Calculated properties

| crystal | space group | case | functional | remark | result |
|---|---|---|---|---|---|
| Pd2Pt3 | C2/m | - | optB88-vdW | doubtful | DOS within ~0.4 eV of E_F 1.499 states/eV per atom |
| Lu2Al2GeSi | Imm2 | (100) surface, 7.9 Å film | GGA-PBEsol | - | surface formation energy 1.22 J/m² |
| Ga2TaScAs2 | F222 | - | GGA-PBEsol | - | unit-cell parameter a 5.085 angstrom; b lattice parameter 8.753 angstrom; c-axis lattice parameter 8.966 angstrom; D_calc 8.574 g/cm^3; mean nearest-neighbor separation 2.670 angstrom; shortest interatomic contact 2.662 angstrom |
| Sc3GaB2N6 | Cm | - | GGA-PBE | - | average distance from Sc to its 4 nearest neighbors 2.086 angstrom |
| SnTiCa2O6 | R3 | - | GGA-PBEsol | - | low-frequency dielectric constant 15.2 |
| TiGe2 | - | (010) film, about 11 Å thick, with Al for the outermost Ge | GGA-PBEsol | - | mean nearest-neighbor separation 2.588 angstrom; out-of-plane distance between the outermost atoms 9.775 angstrom; shortest interatomic distance between a substituted site and the remainder of the film 2.642 angstrom |
| In2GeSiO7 | Cm | nitrogen replacing oxygen (site 3 of 5), 1/21 substitution | DFT-LDA | doubtful: it includes the strain energy of another functional's geometry | substitutional energy 4.97 eV |
| Si3Ge5 | P-42m | neutral vacancy on the germanium sublattice (next to 4 Ge), biaxially strained by -1% in the (001) plane, supercell of 32 atoms, silicon-rich | GGA-PBEsol | doubtful: it includes the strain energy of another functional's geometry | formation enthalpy 2.83 eV |
| HfTiGeSi3 | C2 | (100) surface, 6.4 Å film | GGA-PBEsol | - | mean nearest-neighbor separation 2.577 angstrom; film thickness t from the outermost nuclear positions 4.387 angstrom; shortest interatomic contact 2.505 angstrom |
| Nb2SrBa3O9 | P-3m1 | fluorine replacing oxygen (6-fold site), 1/18 substitution | GGA-PBEsol | - | substitutional energy 0.21 eV |
| (11-20) magnesium germanium nitride surface | R3m | thickness t = 8.0 Å | DFT-LDA | - | ionization energy 5.21 eV |
| ZrTiSr2O6 | P4/mcc | - | GGA-PBEsol | - | average ε_∞ 5.397 |
| (001) WGeSi surface | C2/m | thickness t = 12.2 Å | GGA-PBE | - | DOS within ~0.2 eV of E_F 0.437 states/eV per atom |
| In4GaAlP6 | Pm | neutral Al-on-P antisite (next to 1 Ga and 3 In), 24-atom cell | GGA-PBEsol | doubtful | net μ_spin per cell 0.220 Bohr magnetons; maximum site-projected spin moment 0.022 Bohr magnetons |
| Sn2S3Se | Cm | ultrathin sheet, 2 layers thick | PBE+D3(BJ) | doubtful | E_vac − E_CBM 5.12 eV |
| (100) Si2CGe surface | Pmn21 | thickness t = 5.1 Å | GGA-PBE | - | E_vac − E_F 4.93 eV |